According to PET-MAD-S 1.6 (machine-learned potential), Cs2PdAuF6 [Fm-3m] has a lowest zone-centre optic mode frequency (negative when imaginary) of 62.88 1/cm.